First-principles data

| Formula | Space group | Theory | Static dielectric constant | observed |
|---|---|---|---|---|
| MgAl2Se4 | R-3m, No. 166 | r²SCAN | 7.9 | - |
| In2TiO5 (indium titanate) | Imm2, No. 44 | GGA-PBE | 11.4 | - |
| ordered In0.5Al0.5Te | Pmn21, No. 31 | r2SCAN+rVV10 | 17.3 | - |
| NaLu(SeO4)2 | C2/m | HSE | 7.9 | - |
| Li2HgSCl2 | Cmc21, No. 36 | r2SCAN+rVV10 | 7.0 | - |
| MgGa2Te4 | I-4, No. 82 | r2SCAN+rVV10 | 10.3 | - |
| LiCaP | P63/mmc, No. 194 | r2SCAN+rVV10 | 28.8 | - |
| ZnMoO4 | Fd-3m | r²SCAN | 8.8 | ZnMoO4 (P-1): static permittivity = 8.67 (ceramic, microwave frequency) |
| NaIF4 | I4/mcm, No. 140 | r²SCAN | 9.4 | - |
| Rb2Cd(SeO3)2 | R-3m, No. 166 | HSE | 8.5 | - |
| NaTlBi2Se4 | R-3m, No. 166 | r²SCAN | 62.0 | - |
| BaZn(BO3)F | P-6, No. 174 | r²SCAN | 9.8 | - |
| Ba2BN2Cl | R-3m, No. 166 | r2SCAN+rVV10 | 8.3 | - |
| NaCuO2 (sodium cuprate(III)) | C2/m, No. 12 | r²SCAN | 8.2 | - |
| LiBF4 (lithium borofluoride) | P3121, No. 152 | r²SCAN | 3.6 | - |
| AlTaO4 (aluminum orthotantalate) | C2/m, No. 12 | r²SCAN | 11.1 | - |
| Sb2SiO5 | P21/c, No. 14 | GGA-PBEsol | 16.5 | - |
| K2Na(BF4)3 | P213 | r2SCAN+rVV10 | 4.2 | - |
| Li3BrF6 | Cm | HSE | 7.8 | - |
| ordered Cs0.2Na0.2Li0.6Cl | Pmc21, No. 26 | r²SCAN | 5.8 | - |
| GeS2 (germanium disulphide) | I-42d, No. 122 | r²SCAN | 8.0 | - |
| RbPbF3 | R3c | r²SCAN | 11.7 | - |
| SbAsO3 | P21/c, No. 14 | r2SCAN+rVV10 | 7.8 | - |
| YBr4O(ClO2) | Pc, No. 7 | r2SCAN+rVV10 | 9.7 | - |
| KBC4N4 | I41/a, No. 88 | r2SCAN+rVV10 | 3.9 | - |
| KNbSe2 | P-6m2 | r2SCAN+rVV10 | 12.8 | - |
| Na2BeGeO4 | I-4, No. 82 | r²SCAN | 7.6 | - |
| LiCd2BrCl4 | P-3m1 | r2SCAN+D4 | 6.3 | - |
| NaAlSiO4 | P21/c | r2SCAN+rVV10 | 6.0 | NaAlSiO4 (nepheline, P63): static permittivity = 6.82 (natural mineral) |
| K2Dy3O(BO3)3 | Cm | r²SCAN | 12.8 | - |
| CsZnPO4 (cesium zinc orthophosphate) | Pna21, No. 33 | HSE | 7.7 | - |
| CsY(SeO3)2 | Pa-3, No. 205 | r²SCAN | 9.2 | - |